Simulation summary

| crystal | symmetry | system | method | remark | result |
|---|---|---|---|---|---|
| PtMoSi | P-62m | at 3 GPa | PBEsol | - | a-axis lattice constant 6.728 Å; unit-cell edge length c 3.281 Å; D_calc 12.36 g/cc; average distance from each atom to its closest neighbor 2.517 Å |
| MgZnO2 | R-3m | -1.2% uniaxial strain along [0001] | rigid-ion Morse (force field) | - | E_strain 1.178 meV per atom; uniaxial normal stress (compression negative) -3.360 GPa |
| Pt5Ge2Si3 | P4/mmm, No. 123 | - | SevenNet-0 (machine-learned potential) | doubtful: it relaxed to a cell whose proportions differ from the given one's by over 8%; without LO-TO splitting | ω_max(Γ) 323 cm^-1 |
| FeRhPdSn | F-43m | at 15 GPa | PBE | - | volume 14.5 Å³ per atom |